Calculated properties

With PBEsol, we obtain for stannite-type Cu$_2$HgS$_4$Sn (-3% biaxial strain in the (001) plane) an E(ε) − E(0) of 8.998 meV/atom and an average in-plane stress (tensile positive) of -2.302 GPa.
Calculations on Au$_3$Ta$_2$ (space group I4/mmm, No. 139) (-1% uniaxial strain along [100]) with PET-OMAD-S (machine-learned potential) yield an E(ε) − E(0) of 0.645 meV/atom and a tension-positive uniaxial stress of -1.177 GPa.
Calculations on CuMnSc$_2$Si$_4$ (space group Amm2, No. 38) (+2.4% biaxial strain in the (001) plane, other dimensions held) with CHGNet 0.3.0 (machine-learned potential) yield an E(ε) − E(0) of 12.70 meV/atom and an average in-plane stress (tensile positive) of 5.492 GPa.
Calculations on Fe$_2$HfPd$_9$ (space group P4/mmm, No. 123) (-1% biaxial strain in the (110) plane) with PET-OMat-S (machine-learned potential) yield an E(ε) − E(0) of 2.752 meV/atom and an average in-plane stress (tensile positive) of -2.964 GPa.
Calculations on tetragonal Sr3AsClBr2 (space group #123) ((001) in-plane biaxial strain of +1%, no out-of-plane cell relaxation) with MACE-MPA-0 (machine-learned potential) yield an E(ε) − E(0) of 1.789 meV/atom and an average in-plane stress (tensile positive) of 0.799 GPa.
Calculations on Y2Zn17 (space group R-3m) (+1.2% biaxial strain in the (0001) plane) with MACE-MPA-0 (machine-learned potential) yield an E(ε) − E(0) of 2.273 meV/atom and an average in-plane stress (tensile positive) of 1.844 GPa.
Calculations on B-tantalum(V) oxide (space group C2/c, No. 15) (+2.25% uniaxial strain along [100]) with MACE-MPA-0 (machine-learned potential) yield an E(ε) − E(0) of 4.325 meV/atom and a tension-positive uniaxial stress of 4.949 GPa.
Calculations on Bi$_2$Ge$_3$O$_9$ (space group P6$_3$/m, No. 176) (+1.5% biaxial strain in the (0001) plane, other dimensions held) with PET-OMat-S+D3(BJ) (machine-learned potential) yield an E(ε) − E(0) of 2.577 meV/atom and an average in-plane stress (tensile positive) of 1.738 GPa.
With SevenNet-0 (machine-learned potential), we obtain for Sc6SnGeS4 (space group C2/m) (-1% uniaxial strain along [010]) an E(ε) − E(0) of 0.293 meV/atom and a tension-positive uniaxial stress of -0.502 GPa.
Calculations on delafossite CuAlO2 (space group R-3m) (+3% uniaxial strain along [1-100]) with r2SCAN yield an E(ε) − E(0) of 7.421 meV/atom and a tension-positive uniaxial stress of 8.114 GPa.
With r2SCAN, we obtain for Ag2GeTe3 (space group Cmc21) (-4.5% biaxial strain in the (100) plane, other dimensions held) an E(ε) − E(0) of 41.42 meV/atom and an average in-plane stress (tensile positive) of -4.480 GPa.
Calculations on BrCl$_5$Cs$_2$Ru (space group I4mm, No. 107) (-1.5% uniaxial strain along [100]) with PET-OMat-S (machine-learned potential) yield an E(ε) − E(0) of 0.364 meV/atom and a tension-positive uniaxial stress of -0.253 GPa.